Relaxed structures from a DFT study of an ordered alloy with Zr on 1 of 16 Cu sites in Cu (Fm-3m); neutral Cu15Zr cell of symmetry Fmmm, in tension along [110]

They can include metastable forms, forms that only their symmetry keeps from distorting, and reference structures, such as a clean host or a free molecule. Many lattices were held, and may come from another functional.

The crystal with its guest (Cu15Zr), relaxed in r2SCAN with the lattice free:
{"group": "Im-3m", "cell": {"a": 7.298}, "sites": [["Cu", "6b", 0, 0, 0.5], ["Cu", "24h", 0, 0.2567, 0.2567], ["Zr", "2a", 0, 0, 0]]}

The crystal with its guest (Cu15Zr), relaxed in r2SCAN with its tensile strain held at 1% and its other strains free:
{"group": "Fmmm", "cell": {"a": 7.232, "b": 10.343, "c": 10.425}, "sites": [["Cu", "4b", 0, 0, 0.5], ["Cu", "8c", 0, 0.25, 0.25], ["Cu", "8h", 0, 0.2434, 0.5], ["Cu", "8i", 0, 0, 0.2561], ["Cu", "32p", 0.2432, 0.1284, 0.3713], ["Zr", "4a", 0, 0, 0]]}

The crystal with its guest (Cu15Zr), relaxed in r2SCAN with its tensile strain held at 2.5% and its other strains free:
{"group": "Fmmm", "cell": {"a": 7.126, "b": 10.375, "c": 10.58}, "sites": [["Cu", "4b", 0, 0, 0.5], ["Cu", "8c", 0, 0.25, 0.25], ["Cu", "8h", 0, 0.2437, 0.5], ["Cu", "8i", 0, 0, 0.2549], ["Cu", "32p", 0.2431, 0.1285, 0.3708], ["Zr", "4a", 0, 0, 0]]}

The crystal with its guest (Cu15Zr), relaxed in r2SCAN with its tensile strain held at 5% and its other strains free:
{"group": "Fmmm", "cell": {"a": 6.933, "b": 10.45, "c": 10.838}, "sites": [["Cu", "4b", 0, 0, 0.5], ["Cu", "8c", 0, 0.25, 0.25], ["Cu", "8h", 0, 0.2444, 0.5], ["Cu", "8i", 0, 0, 0.2529], ["Cu", "32p", 0.2427, 0.1288, 0.37], ["Zr", "4a", 0, 0, 0]]}

The crystal with its guest (Cu15Zr), relaxed in r2SCAN with its tensile strain held at 7.5% and its other strains free:
{"group": "Fmmm", "cell": {"a": 6.701, "b": 10.571, "c": 11.096}, "sites": [["Cu", "4b", 0, 0, 0.5], ["Cu", "8c", 0, 0.25, 0.25], ["Cu", "8h", 0, 0.2454, 0.5], ["Cu", "8i", 0, 0, 0.2507], ["Cu", "32p", 0.2419, 0.129, 0.3694], ["Zr", "4a", 0, 0, 0]]}

The crystal with its guest (Cu15Zr), relaxed in r2SCAN with its tensile strain held at 10% and its other strains free:
{"group": "Fmmm", "cell": {"a": 6.324, "b": 10.898, "c": 11.354}, "sites": [["Cu", "4b", 0, 0, 0.5], ["Cu", "8c", 0, 0.25, 0.25], ["Cu", "8h", 0, 0.2478, 0.5], ["Cu", "8i", 0, 0, 0.2488], ["Cu", "32p", 0.2404, 0.1297, 0.3692], ["Zr", "4a", 0, 0, 0]]}

The crystal with its guest (Cu15Zr), relaxed in r2SCAN with its tensile strain held at 3.75% and its other strains free:
{"group": "Fmmm", "cell": {"a": 7.033, "b": 10.409, "c": 10.709}, "sites": [["Cu", "4b", 0, 0, 0.5], ["Cu", "8c", 0, 0.25, 0.25], ["Cu", "8h", 0, 0.244, 0.5], ["Cu", "8i", 0, 0, 0.2539], ["Cu", "32p", 0.2429, 0.1286, 0.3704], ["Zr", "4a", 0, 0, 0]]}

The crystal with its guest (Cu15Zr), relaxed in r2SCAN with its tensile strain held at 4.37% and its other strains free:
{"group": "Fmmm", "cell": {"a": 6.983, "b": 10.428, "c": 10.773}, "sites": [["Cu", "4b", 0, 0, 0.5], ["Cu", "8c", 0, 0.25, 0.25], ["Cu", "8h", 0, 0.2442, 0.5], ["Cu", "8i", 0, 0, 0.2534], ["Cu", "32p", 0.2428, 0.1287, 0.3702], ["Zr", "4a", 0, 0, 0]]}

The crystal with its guest (Cu15Zr), relaxed in r2SCAN with its tensile strain held at 6.15% and its other strains free:
{"group": "Fmmm", "cell": {"a": 6.829, "b": 10.499, "c": 10.956}, "sites": [["Cu", "4b", 0, 0, 0.5], ["Cu", "8c", 0, 0.25, 0.25], ["Cu", "8h", 0, 0.2448, 0.5], ["Cu", "8i", 0, 0, 0.2518], ["Cu", "32p", 0.2423, 0.1288, 0.3697], ["Zr", "4a", 0, 0, 0]]}

The crystal with its guest (Cu15Zr), relaxed in PBEsol with the lattice free:
{"group": "Im-3m", "cell": {"a": 7.271}, "sites": [["Cu", "6b", 0, 0, 0.5], ["Cu", "24h", 0, 0.2563, 0.2563], ["Zr", "2a", 0, 0, 0]]}

The crystal with its guest (Cu15Zr), relaxed in PBEsol with its tensile strain held at 1% and its other strains free:
{"group": "Fmmm", "cell": {"a": 7.208, "b": 10.302, "c": 10.385}, "sites": [["Cu", "4a", 0, 0, 0], ["Cu", "8c", 0, 0.25, 0.25], ["Cu", "8h", 0, 0.2438, 0], ["Cu", "8i", 0, 0, 0.2443], ["Cu", "32p", 0.2437, 0.1282, 0.1284], ["Zr", "4b", 0, 0, 0.5]]}

The crystal with its guest (Cu15Zr), relaxed in PBEsol with its tensile strain held at 2.5% and its other strains free:
{"group": "Fmmm", "cell": {"a": 7.105, "b": 10.327, "c": 10.539}, "sites": [["Cu", "4a", 0, 0, 0], ["Cu", "8c", 0, 0.25, 0.25], ["Cu", "8h", 0, 0.2441, 0], ["Cu", "8i", 0, 0, 0.2454], ["Cu", "32p", 0.2435, 0.1283, 0.1289], ["Zr", "4b", 0, 0, 0.5]]}

The crystal with its guest (Cu15Zr), relaxed in PBEsol with its tensile strain held at 5% and its other strains free:
{"group": "Fmmm", "cell": {"a": 6.92, "b": 10.39, "c": 10.796}, "sites": [["Cu", "4a", 0, 0, 0], ["Cu", "8c", 0, 0.25, 0.25], ["Cu", "8h", 0, 0.2447, 0], ["Cu", "8i", 0, 0, 0.2475], ["Cu", "32p", 0.243, 0.1285, 0.1297], ["Zr", "4b", 0, 0, 0.5]]}

The crystal with its guest (Cu15Zr), relaxed in PBEsol with its tensile strain held at 7.5% and its other strains free:
{"group": "Fmmm", "cell": {"a": 6.702, "b": 10.495, "c": 11.054}, "sites": [["Cu", "4a", 0, 0, 0], ["Cu", "8c", 0, 0.25, 0.25], ["Cu", "8h", 0, 0.2455, 0], ["Cu", "8i", 0, 0, 0.2497], ["Cu", "32p", 0.2422, 0.1287, 0.1304], ["Zr", "4b", 0, 0, 0.5]]}

The crystal with its guest (Cu15Zr), relaxed in PBEsol with its tensile strain held at 10% and its other strains free:
{"group": "Fmmm", "cell": {"a": 6.387, "b": 10.732, "c": 11.311}, "sites": [["Cu", "4b", 0, 0, 0.5], ["Cu", "8c", 0, 0.25, 0.25], ["Cu", "8h", 0, 0.2474, 0.5], ["Cu", "8i", 0, 0, 0.2484], ["Cu", "32p", 0.2408, 0.1292, 0.3693], ["Zr", "4a", 0, 0, 0]]}

The crystal with its guest (Cu15Zr), relaxed in PBEsol with its tensile strain held at 6.25% and its other strains free:
{"group": "Fmmm", "cell": {"a": 6.816, "b": 10.436, "c": 10.925}, "sites": [["Cu", "4a", 0, 0, 0], ["Cu", "8c", 0, 0.25, 0.25], ["Cu", "8h", 0, 0.2451, 0], ["Cu", "8i", 0, 0, 0.2485], ["Cu", "32p", 0.2427, 0.1286, 0.1301], ["Zr", "4b", 0, 0, 0.5]]}

The crystal with its guest (Cu15Zr), relaxed in RPBE with the lattice free:
{"group": "Im-3m", "cell": {"a": 7.491}, "sites": [["Cu", "6b", 0, 0, 0.5], ["Cu", "24h", 0, 0.2558, 0.2558], ["Zr", "2a", 0, 0, 0]]}

The crystal with its guest (Cu15Zr), relaxed in RPBE with its tensile strain held at 1% and its other strains free:
{"group": "Fmmm", "cell": {"a": 7.424, "b": 10.608, "c": 10.7}, "sites": [["Cu", "4b", 0, 0, 0.5], ["Cu", "8c", 0, 0.25, 0.25], ["Cu", "8h", 0, 0.2443, 0.5], ["Cu", "8i", 0, 0, 0.255], ["Cu", "32p", 0.2441, 0.1279, 0.3718], ["Zr", "4a", 0, 0, 0]]}

The crystal with its guest (Cu15Zr), relaxed in RPBE with its tensile strain held at 2.5% and its other strains free:
{"group": "Fmmm", "cell": {"a": 7.325, "b": 10.635, "c": 10.859}, "sites": [["Cu", "4b", 0, 0, 0.5], ["Cu", "8c", 0, 0.25, 0.25], ["Cu", "8h", 0, 0.2446, 0.5], ["Cu", "8i", 0, 0, 0.254], ["Cu", "32p", 0.244, 0.128, 0.3714], ["Zr", "4a", 0, 0, 0]]}

The crystal with its guest (Cu15Zr), relaxed in RPBE with its tensile strain held at 5% and its other strains free:
{"group": "Fmmm", "cell": {"a": 7.14, "b": 10.692, "c": 11.124}, "sites": [["Cu", "4b", 0, 0, 0.5], ["Cu", "8c", 0, 0.25, 0.25], ["Cu", "8h", 0, 0.2451, 0.5], ["Cu", "8i", 0, 0, 0.2517], ["Cu", "32p", 0.2434, 0.1281, 0.3706], ["Zr", "4a", 0, 0, 0]]}

The crystal with its guest (Cu15Zr), relaxed in RPBE with its tensile strain held at 7.5% and its other strains free:
{"group": "Fmmm", "cell": {"a": 6.925, "b": 10.787, "c": 11.388}, "sites": [["Cu", "4b", 0, 0, 0.5], ["Cu", "8c", 0, 0.25, 0.25], ["Cu", "8h", 0, 0.246, 0.5], ["Cu", "8i", 0, 0, 0.2494], ["Cu", "32p", 0.2425, 0.1283, 0.37], ["Zr", "4a", 0, 0, 0]]}

The crystal with its guest (Cu15Zr), relaxed in RPBE with its tensile strain held at 5.63% and its other strains free:
{"group": "Fmmm", "cell": {"a": 7.09, "b": 10.712, "c": 11.19}, "sites": [["Cu", "4b", 0, 0, 0.5], ["Cu", "8c", 0, 0.25, 0.25], ["Cu", "8h", 0, 0.2453, 0.5], ["Cu", "8i", 0, 0, 0.2512], ["Cu", "32p", 0.2432, 0.1282, 0.3704], ["Zr", "4a", 0, 0, 0]]}

The crystal with its guest (Cu15Zr), relaxed in RPBE with its tensile strain held at 10% and its other strains free:
{"group": "Fmmm", "cell": {"a": 6.642, "b": 10.976, "c": 11.653}, "sites": [["Cu", "4b", 0, 0, 0.5], ["Cu", "8c", 0, 0.25, 0.25], ["Cu", "8h", 0, 0.2476, 0.5], ["Cu", "8i", 0, 0, 0.2474], ["Cu", "32p", 0.2412, 0.1287, 0.3696], ["Zr", "4a", 0, 0, 0]]}

The crystal with its guest (Cu15Zr), relaxed in RPBE with its tensile strain held at 6.25% and its other strains free:
{"group": "Fmmm", "cell": {"a": 7.036, "b": 10.733, "c": 11.256}, "sites": [["Cu", "4b", 0, 0, 0.5], ["Cu", "8c", 0, 0.25, 0.25], ["Cu", "8h", 0, 0.2455, 0.5], ["Cu", "8i", 0, 0, 0.2506], ["Cu", "32p", 0.243, 0.1282, 0.3703], ["Zr", "4a", 0, 0, 0]]}
